Computed values

| formula | space group | system | method | remark | result |
|---|---|---|---|---|---|
| LiTi4N4 | I4/m | spin-orbit: if heavy | phonons alone in r2SCAN, at 300 K | - | phonon-limited resistivity at 300 K in r2SCAN, with any correction for spin-orbit coupling 21.28 μΩ cm; mean free path of electrons at 300 K in r2SCAN, with any correction for spin-orbit coupling 6.3 nm |
| Zr₄P₃Te₂ | P-3m1 | spin-orbit: if heavy | the Boltzmann equation for a metal (on r2SCAN's electron-phonon coupling, with PBEsol's spin-orbit correction) | - | phonon-limited resistivity at 300 K in r2SCAN, with any correction for spin-orbit coupling 81.11 μΩ cm; phonon-limited resistivity at 300 K along the best direction 55.86 μΩ cm; ratio of the highest to the lowest resistivity by direction 15.16; mean free path of electrons at 300 K in r2SCAN, with any correction for spin-orbit coupling 3.0 nm; Drude lifetime of the electrons at 300 K in r2SCAN, with any correction for spin-orbit coupling 5.1 fs; resistivity at 300 K of a square wire 8 nm wide in r2SCAN, with any correction for spin-orbit coupling 68.6 μΩ cm |
| Cs₂Au₅In₈ | P3m1 | spin-orbit: if heavy | the Boltzmann equation for a metal (on r2SCAN's electron-phonon coupling, with PBEsol's spin-orbit correction) | - | phonon-limited resistivity at 300 K in r2SCAN, with any correction for spin-orbit coupling 36.19 μΩ cm; phonon-limited resistivity at 300 K along the best direction 24.19 μΩ cm; ratio of the highest to the lowest resistivity by direction 201.71; mean free path of electrons at 300 K in r2SCAN, with any correction for spin-orbit coupling 8.7 nm; Drude lifetime of the electrons at 300 K in r2SCAN, with any correction for spin-orbit coupling 10.7 fs; resistivity at 300 K of a square wire 8 nm wide in r2SCAN, with any correction for spin-orbit coupling 38.8 μΩ cm |
| Zr₃B₃N | Cmcm | spin-orbit: if heavy | phonons alone in r2SCAN, at 300 K | - | phonon-limited resistivity at 300 K in r2SCAN, with any correction for spin-orbit coupling 44.83 μΩ cm; mean free path of electrons at 300 K in r2SCAN, with any correction for spin-orbit coupling 5.7 nm |
| Ca₂YCu₂Si₂S | R-3m | spin-orbit: if heavy | phonons alone in r2SCAN, at 300 K | - | phonon-limited resistivity at 300 K in r2SCAN, with any correction for spin-orbit coupling 20.20 μΩ cm; mean free path of electrons at 300 K in r2SCAN, with any correction for spin-orbit coupling 18.9 nm |
| Na₂AgAl₄Si₂ | P4/nmm | spin-orbit: if heavy | phonons alone in r2SCAN, at 300 K | - | phonon-limited resistivity at 300 K in r2SCAN, with any correction for spin-orbit coupling 25.31 μΩ cm; mean free path of electrons at 300 K in r2SCAN, with any correction for spin-orbit coupling 20.5 nm |
| Pd₂AgZn | I4/mmm | spin-orbit: if heavy | phonons alone in r2SCAN, at 300 K | relaxed again into space group Fm-3m | phonon-limited resistivity at 300 K in r2SCAN, with any correction for spin-orbit coupling 3.24 μΩ cm; mean free path of electrons at 300 K in r2SCAN, with any correction for spin-orbit coupling 54.7 nm |
| V2CAs | P63/mmc | spin-orbit: if heavy | phonons alone in r2SCAN, at 300 K | - | phonon-limited resistivity at 300 K in r2SCAN, with any correction for spin-orbit coupling 29.25 μΩ cm; mean free path of electrons at 300 K in r2SCAN, with any correction for spin-orbit coupling 4.4 nm |
| WMoAlB₂ | Cmcm | spin-orbit: if heavy | the Boltzmann equation for a metal (on r2SCAN's electron-phonon coupling, with PBEsol's spin-orbit correction) | - | phonon-limited resistivity at 300 K in r2SCAN, with any correction for spin-orbit coupling 14.27 μΩ cm; phonon-limited resistivity at 300 K along the best direction in r2SCAN, with any correction for spin-orbit coupling 7.04 μΩ cm; ratio of the highest to the lowest resistivity by direction in r2SCAN, with any correction for spin-orbit coupling 6.44; mean free path of electrons at 300 K in r2SCAN, with any correction for spin-orbit coupling 9.0 nm; Drude lifetime of the electrons at 300 K in r2SCAN, with any correction for spin-orbit coupling 15.0 fs; resistivity at 300 K of a square wire 8 nm wide in r2SCAN, with any correction for spin-orbit coupling 12.1 μΩ cm |
| Rb₃Au₃Zn₄ | P-3m1 | spin-orbit: if heavy | the Boltzmann equation for a metal (on r2SCAN's electron-phonon coupling, with PBEsol's spin-orbit correction) | relaxed again to a volume 8% larger than its try's | phonon-limited resistivity at 300 K in r2SCAN, with any correction for spin-orbit coupling 24.12 μΩ cm; mean free path of electrons at 300 K in r2SCAN, with any correction for spin-orbit coupling 10.6 nm |
| Sc₂TcAg | P4/mmm | spin-orbit: if heavy | phonons alone in r2SCAN, at 300 K | - | phonon-limited resistivity at 300 K in r2SCAN, with any correction for spin-orbit coupling 16.47 μΩ cm; mean free path of electrons at 300 K in r2SCAN, with any correction for spin-orbit coupling 10.0 nm |
| ScZrN₂ | P6₃/mmc | spin-orbit: if heavy | phonons alone in r2SCAN, at 300 K | - | phonon-limited resistivity at 300 K in r2SCAN, with any correction for spin-orbit coupling 25.30 μΩ cm; mean free path of electrons at 300 K in r2SCAN, with any correction for spin-orbit coupling 8.1 nm |
| BaMg₃AgIn | P-6m2 | spin-orbit: if heavy | phonons alone in r2SCAN, at 300 K | - | phonon-limited resistivity at 300 K in r2SCAN, with any correction for spin-orbit coupling 27.82 μΩ cm; mean free path of electrons at 300 K in r2SCAN, with any correction for spin-orbit coupling 6.5 nm |
| Mg₂InH₂ | I4/mmm | spin-orbit: if heavy | phonons alone in r2SCAN, at 300 K | - | phonon-limited resistivity at 300 K in r2SCAN, with any correction for spin-orbit coupling 9.37 μΩ cm; mean free path of electrons at 300 K in r2SCAN, with any correction for spin-orbit coupling 15.9 nm |
| HfTiMoC₃ | R-3m | spin-orbit: if heavy | the Boltzmann equation for a metal (on r2SCAN's electron-phonon coupling, with PBEsol's spin-orbit correction) | - | phonon-limited resistivity at 300 K in r2SCAN, with any correction for spin-orbit coupling 100.43 μΩ cm; phonon-limited resistivity at 300 K along the best direction in r2SCAN, with any correction for spin-orbit coupling 74.91 μΩ cm; ratio of the highest to the lowest resistivity by direction in r2SCAN, with any correction for spin-orbit coupling 4.21; mean free path of electrons at 300 K in r2SCAN, with any correction for spin-orbit coupling 7.9 nm; Drude lifetime of the electrons at 300 K in r2SCAN, with any correction for spin-orbit coupling 19.1 fs; resistivity at 300 K of a square wire 8 nm wide in r2SCAN, with any correction for spin-orbit coupling 122.2 μΩ cm |
| Sc2ON | P4/nmm | spin-orbit: if heavy | phonons alone in r2SCAN, at 300 K | - | phonon-limited resistivity at 300 K in r2SCAN, with any correction for spin-orbit coupling 16.61 μΩ cm; mean free path of electrons at 300 K in r2SCAN, with any correction for spin-orbit coupling 8.4 nm |